Simulation summary

Compound & System & Functional & Remark & log10 of the relative uptake rate on Cu(111) versus SiO$_2$ at 150 °C \\
\hline
pristine Cu(111) compared to a-SiO$_2$ with a surface OH density of 4.1 per nm² & initial uptake of isopropoxodimethylaluminium after the inhibitor bis(dimethylamino)dimethylsilane (100 Pa; a layer with a one-molecule gap in each cell wherever it stays), precursor pressure of 10 Pa & transition-state theory on rev-vdW-DF2//r²SCAN+rVV10 (no better than guessing on published processes) & this method missed its lab check on sticking probabilities; first steps on ideal surfaces, not a film's selectivity; one patch of a glass that a learned potential made; the reference surface relaxed to a lower form; the slab has a lower form; this approach missed its lab check on selectivity; uptake on Cu(111) may be too high; uptake on SiO2 may be too high & 0.1 \\